DFT results

The band of the O-H stretch of weakly hydrogen-bonded OH bonded to Si (the higher in wavenumber of 2 such; one mode per cell) at the reacting site before the step O-SiMe3* + Sn(NMe2)4 → O-Sn(NMe2)3* + SiMe3(NMe2) (earlier: SiMe3(NMe2) binds at O-H and loses NMe2 as HNMe2) on low-cristobalite SiO2(101) (single-silanol coverage: 4.9 nm⁻²) (slab model with a cell area of 1.6 nm²) was studied in DFT (PBEsol), where its avg. bond length (stretching bonds) equals 0.978 Å.
Within rev-vdW-DF2, the band of the As-H stretch of AsH2 bonded to Si (the lower in wavenumber of 2 such; one mode per cell) at the reacting site after the step AsH3(g) → AsH2* + H* (at the two atoms of one dimer (bare Si and bare C)) on adsorbate-free Si(001)-(2x1) (slab model with a cell area of 2.4 nm²) (remark: the product may have lower forms) is found to have an avg. bond length (stretching bonds) of 1.541 Å.